Computed values

When MnFeCo6 [Amm2] (pair: Fe Mn) is calculated with a learned potential, in random cells that it relaxed and DFT didn't, the ordering energy ΔE_ord from a machine-learned interatomic potential, in cells optimised with that potential and not with DFT is -1 meV atom⁻¹. We ran a learned potential, in random cells that it relaxed and DFT didn't on Mg2InSbO6 [R3] (pair: In Mg) and found that its ordering energy ΔE_ord from a machine-learned interatomic potential, in cells optimised with that potential and not with DFT is 21 meV atom⁻¹. We ran a learned potential, in random cells that it relaxed and DFT didn't on AgCd2AlTe4 [I-42m] (pair: Ag Cd) and found that its ordering energy ΔE_ord from a machine-learned interatomic potential, in cells optimised with that potential and not with DFT is 19 meV atom⁻¹. We ran a learned potential, in random cells that it relaxed and DFT didn't on Be2GeSiP4 [I-4] (pair: Ge Si) and found that its ordering energy ΔE_ord from a machine-learned interatomic potential, in cells optimised with that potential and not with DFT is 0.0 meV atom⁻¹.